Simulation summary

At the r²SCAN level, a Si•(O₂Si) dangling bond near the Si(001)/SiO$_{2}$ boundary in interface model 2 (0.9 Å into the amorphous SiO2 from interface 1, total charge 0, reaction: Si-F + H2O → Si-OH + HF) (remark: one path at one site in one model; not checked against measurements) shows a forward barrier of 1.33 eV. According to HISS, a Ge dangling bond backed by two Si and one Ge near the interface of SiO$_{2}$ on relaxed Si$_{0.75}$Ge$_{0.25}$(001) (1.4 Å into the Si0.75Ge0.25 from interface 1, total charge 0, reaction: Ge• + HF → Ge-F + H) (remark: one path at one site in one model; the released atom ends up bonded, not free; not checked against measurements) has a forward barrier of 1.98 eV, a reverse barrier of 1.30 eV and a reaction energy (final less initial state) of 0.68 eV. At the r²SCAN level, a Si dangling bond backed by two Si and one Ge near the SiO$_{2}$/Si$_{0.5}$Ge$_{0.5}$(001) interface, with the Si$_{0.5}$Ge$_{0.5}$ strained to Si (0.8 Å into the Si0.5Ge0.5 from interface 2, total charge 0, reaction: Si-H + H′2 → Si-H′ + HH′) (remark: one path at one site in one model; the same calculation in HSE06 missed its lab check) shows a forward barrier of 2.34 eV, a reverse barrier of 1.96 eV and a reaction energy (final less initial state) of 0.38 eV. According to r²SCAN, a regular Si-N bond at the nitrogen-treated SiO$_{2}$/4H-SiC interface, polar faces (0.3 Å into the amorphous SiO2 from interface 1, the Si face, (0001), of 4H-SiC against nitrided SiO2, total charge 0, reaction: among the atoms of Si-N + HCl, a step that breaks Si-C and Cl-H and forms Si-Cl, Si-C and N-H) (remark: one path at one site in one model; a more direct path may be much lower; more than one step, with one saddle converged; the reactants have a lower arrangement; not checked against measurements) has a forward barrier of 0.36 eV. According to HISS, a Ga DB backed by three N atoms near the interface of SiO$_{2}$ with the polar faces of GaN (0.7 Å into the GaN from interface 1, the Ga face, (0001), of GaN against SiO2, total charge 0, reaction: among the atoms of Ga-F + H2O, a step that breaks Ga-O, Ga-F and O-H and forms Ga-O, Ga-O and F-H) (remark: one path at one site in one model; a more direct path may be much lower; an end point may not be fully relaxed; may include a change elsewhere in the stack; not checked against measurements) has a forward barrier of 1.61 eV and a reverse barrier of 0.04 eV. At the HSE06+D3(BJ) level, an O vacancy near the interface between amorphous Al$_{2}$O$_{3}$ and monolayer MoS$_{2}$, Al$_{2}$O$_{3}$ on top (2.1 Å into the amorphous Al2O3 from interface 1, total charge 0, reaction: the O vacancy + H2 → 2 H on its cations) (remark: one path at one site in one model; may include a change elsewhere in the stack; not checked against measurements) shows a forward barrier of 0.55 eV, a reverse barrier of 1.53 eV and a reaction energy (final less initial state) of -0.98 eV. At the r²SCAN level, an As• site back-bonded to two Ga and one As, near the interface of Al$_{2}$O$_{3}$ grown on As-terminated GaAs(001) (1.2 Å into the GaAs from interface 1, the upper As-terminated (001) face of GaAs against Al2O3, total charge 0, reaction: As• + HF → As-F + H) (remark: one path at one site in one model; the released atom ends up bonded, not free; an end point may not be fully relaxed; more than one step, with one saddle converged; the path dips below its start; not checked against measurements) shows a forward barrier of 2.01 eV. At the r²SCAN+rVV10 level, Si dangling-bond defect of the Si_2O≡Si type near the interface of HfSiO$_{4}$ on Si(001) (0.6 Å into the Si from interface 2, the lower (001) face of Si against HfSiO4, total charge 0, reaction: Si-Cl + H2O → Si-OH + HCl) (remark: one path at one site in one model; more than one step, with one saddle converged; not checked against measurements) shows a forward barrier of 1.57 eV and a reverse barrier of 0.19 eV.